Within transition-state theory with Eckart tunneling on CCSD(T)//ωB97X-D3(BJ), the gas-phase reaction between Si$_{2}$H$_{6}$ and atomic H yielding SiH$_{3}$SiH$_{2}$ and H$_{2}$ by abstraction (remark: this method's rates of abstraction were about tenfold off measurements) is found to have a log10 of the high-pressure-limit rate constant (cm³ molecule⁻¹ s⁻¹) at 100 °C of -11.7, a log10 of the high-pressure-limit rate constant (cm³ molecule⁻¹ s⁻¹) at 200 °C of -11.3, a log10 of the high-pressure-limit rate constant (cm³ molecule⁻¹ s⁻¹) at 300 °C of -10.9 and a log10 of the high-pressure-limit rate constant (cm³ molecule⁻¹ s⁻¹) at 400 °C of -10.7. Within transition-state theory with Eckart tunneling on PBE0-D3(BJ)//ωB97X-D3(BJ), the gas-phase reaction Hf(CH3)2Cp2 + SiH3NHSiH3 → Hf(N(SiH3)2)(CH3)Cp2 + CH4 (second reactant: a molecular model of an imide bridge; surface modeled: silicon nitride) (remark: not checked against measurements) is found to have a log10 of the high-pressure-limit rate constant (cm³ molecule⁻¹ s⁻¹) at 100 °C of -24.5, a log10 of the high-pressure-limit rate constant (cm³ molecule⁻¹ s⁻¹) at 200 °C of -23.1, a log10 of the high-pressure-limit rate constant (cm³ molecule⁻¹ s⁻¹) at 300 °C of -22.1 and a log10 of the high-pressure-limit rate constant (cm³ molecule⁻¹ s⁻¹) at 400 °C of -21.3. the homogeneous gas-phase protolytic reaction between RhCl(PF₃)₂ and HCOOH producing Rh(HCOO)(PF₃)₂ and HCl was studied in transition-state theory with Eckart tunneling on r2SCAN-D4//ωB97X-D3(BJ) (remark: the same calculation in ωB97M-V missed its lab check on rates; overstated, as the saddle lies below the reactants), where its log10 of the high-pressure-limit rate constant (cm³ molecule⁻¹ s⁻¹) at 100 °C equals -10.0, its log10 of the high-pressure-limit rate constant (cm³ molecule⁻¹ s⁻¹) at 200 °C equals -11.0, its log10 of the high-pressure-limit rate constant (cm³ molecule⁻¹ s⁻¹) at 300 °C equals -11.7 and its log10 of the high-pressure-limit rate constant (cm³ molecule⁻¹ s⁻¹) at 400 °C equals -12.1. the gas-phase abstraction Ir(EtCp)(cod) + H → Ir(cyclo[CH2CH2CHCHCH2CHCHCH])(EtCp) + H2 (cod: 1,5-cyclooctadiene) was studied in transition-state theory with Eckart tunneling on PBE0-D3(BJ)//ωB97X-D3(BJ) (remark: not checked against measurements), where its log10 of the high-pressure-limit rate constant (cm³ molecule⁻¹ s⁻¹) at 100 °C equals -11.3, its log10 of the high-pressure-limit rate constant (cm³ molecule⁻¹ s⁻¹) at 200 °C equals -11.1, its log10 of the high-pressure-limit rate constant (cm³ molecule⁻¹ s⁻¹) at 300 °C equals -11.0 and its log10 of the high-pressure-limit rate constant (cm³ molecule⁻¹ s⁻¹) at 400 °C equals -10.9. Within transition-state theory with Eckart tunneling on ωB97M-V//ωB97X-D3(BJ), the bimolecular oxidative-addition reaction between MoCl$_{4}$(g) and CH$_{3}$OH(g) producing MoH(CH$_{3}$O)Cl$_{4}$(g) (remark: this method missed its lab check on rates; needs a change of spin, so may be far slower; may be far slower at low pressure; a path in another spin may be far faster) is found to have a log₁₀ k$_{∞}$ at 100 °C (singlet PES, k$_{∞}$ in cm³ molec⁻¹ s⁻¹) of -44.7, a log₁₀ k$_{∞}$ at 200 °C (singlet PES, k$_{∞}$ in cm³ molec⁻¹ s⁻¹) of -38.3, a log₁₀ k$_{∞}$ at 300 °C (singlet PES, k$_{∞}$ in cm³ molec⁻¹ s⁻¹) of -34.1 and a log₁₀ k$_{∞}$ at 400 °C (singlet PES, k$_{∞}$ in cm³ molec⁻¹ s⁻¹) of -31.1. Within transition-state theory with Eckart tunneling on ωB97M-V//ωB97X-D3(BJ), the gas-phase ligand exchange Ti(N(CH3)2)3Cp + AlH3 → TiH(N(CH3)2)2Cp + AlH2(N(CH3)2) (remark: not checked against measurements; in ωB97M-V at 300 °C it's limited by collisions, so only an upper bound; part of the path wasn't followed, so the barrier may be higher; overstated, as the saddle lies below the reactants) is found to have a log10 of the high-pressure-limit rate constant (cm³ molecule⁻¹ s⁻¹) at 100 °C of -9.4, a log10 of the high-pressure-limit rate constant (cm³ molecule⁻¹ s⁻¹) at 200 °C of -9.3, a log10 of the high-pressure-limit rate constant (cm³ molecule⁻¹ s⁻¹) at 300 °C of -9.3 and a log10 of the high-pressure-limit rate constant (cm³ molecule⁻¹ s⁻¹) at 400 °C of -9.3. the gas-phase insertion MoO2Cl2 + SiF2 → MoO2(SiClF2)Cl was studied in transition-state theory with Eckart tunneling on r2SCAN-D4//ωB97X-D3(BJ) (remark: the same calculation in ωB97M-V missed its lab check on rates; a lower saddle may exist; may be far slower at low pressure), where its log10 of the high-pressure-limit rate constant (cm³ molecule⁻¹ s⁻¹) at 100 °C equals -14.4, its log10 of the high-pressure-limit rate constant (cm³ molecule⁻¹ s⁻¹) at 200 °C equals -14.4, its log10 of the high-pressure-limit rate constant (cm³ molecule⁻¹ s⁻¹) at 300 °C equals -14.4 and its log10 of the high-pressure-limit rate constant (cm³ molecule⁻¹ s⁻¹) at 400 °C equals -14.4. Within transition-state theory with Eckart tunneling on PBE0-D3(BJ)//ωB97X-D3(BJ), the gas-phase reaction Ru(chd)(CO)2 + SiF(OH)(OSiH3)2 → RuH(OSiF(OSiH3)2)(chd)(CO)2 (second reactant: a molecular model of a silanol beside a fluoride; surface modeled: silica; chd: 1,3-cyclohexadiene) (remark: not checked against measurements; part of the path wasn't followed, so the barrier may be higher) is found to have a log10 of the high-pressure-limit rate constant (cm³ molecule⁻¹ s⁻¹) at 100 °C of -26.8, a log10 of the high-pressure-limit rate constant (cm³ molecule⁻¹ s⁻¹) at 200 °C of -24.9, a log10 of the high-pressure-limit rate constant (cm³ molecule⁻¹ s⁻¹) at 300 °C of -23.6 and a log10 of the high-pressure-limit rate constant (cm³ molecule⁻¹ s⁻¹) at 400 °C of -22.7.